The reaction [C5HF6O2]* + HfCp(NMe2)3 → NMe2* + [C5HF6O2]Hf(C5H5)(NMe2)2* (HfCp(NMe2)3 = (cyclopentadienyl)tris(dimethylamido)hafnium) at a full inhibitor layer of hexafluoroacetylacetone (enol) (bound by Hhfac → C5HO2F6* + ½ H2; 2.7 per nm²), less one molecule per cell, on pristine Cu(111) (cell footprint 1.48 nm²) was studied in r²SCAN+rVV10, where its net Bader charge of the reacting Cu atom at the TS equals 0.21 e, its net Bader charge of the reacting O atom at the TS equals -1.19 e, its net Bader charge of the reacting Hf atom at the TS equals 2.40 e and its net Bader charge of the reacting N atom at the TS equals -1.11 e.
The reaction Ru(EtCp)2 → C14H17Ru* + H* (by C-H scission, and then H2O leaves to the gas; Ru(EtCp)2 = bis(ethylcyclopentadienyl)ruthenium) at a full inhibitor layer of acetylacetone (enol) (bound by Hacac + OH* → C5H7O2* + H2O; 2.8 per nm²), less one molecule per cell, on Cu$_{2}$O(100) model of the Cu native oxide, with 5.6 bridging OH sites per nm² (cell footprint 1.43 nm²) was studied in r²SCAN+rVV10, where its net Bader charge of the reacting Cu atom at the TS equals 0.57 e, its net Bader charge of the reacting O atom at the TS equals -1.19 e, its net Bader charge of the reacting C atom at the TS equals -0.42 e and its net Bader charge of the reacting H atom at the TS equals 0.41 e.